Computed values

rhombohedral Fe5Nb2Zr (R3m) by r²SCAN → shear modulus 80 GPa, Young's modulus 204 GPa
triclinic F6NbY (P-1) by r2SCAN+rVV10 → formation energy per atom -3.78 eV per atom
rhombohedral As2CaO6 (R3) by r²SCAN → net magnetization 0.00 μ_B/atom
cubic MnOs (Pm-3m) by r²SCAN (remark: the magnetic order is undecided) → maximum local magnetic moment 3.26 μB, magnetic polarization J 1.31 T, absolute spin polarisation at the Fermi level 81 %
monoclinic Bi2HfNiO6 (Pc) by r2SCAN+U+rVV10 → mass density 9.43 g/cm^3, ΔE vs. competing phases 39 meV/atom
rhombohedral Ge3Si (R-3) by r²SCAN → net magnetization 0.00 μ_B/atom
monoclinic Au3GaSe4Zn (P2/m) by r2SCAN+rVV10 → formation energy per atom -0.36 eV per atom
tetragonal Bi2OTa2 (I4/mmm) by r2SCAN+rVV10 → mass density 12.17 g/cm^3, ΔE vs. competing phases 174 meV/atom, cohesive energy per atom 5.65 eV per atom, DOS(EF) 0.51 per eV per atom
monoclinic Br2CF3OOsTl2 (P21/c) by r2SCAN+rVV10 → formation energy per atom -1.33 eV per atom
K2CaTe2 (Ibam) by r2SCAN+rVV10 → net magnetization 0.00 μ_B/atom
TaW2Ge (P4/nmm) by r²SCAN → formation energy per atom -0.04 eV per atom
MnCoAl2 (P4/mmm) by r²SCAN → shear modulus 100 GPa, Young's modulus 235 GPa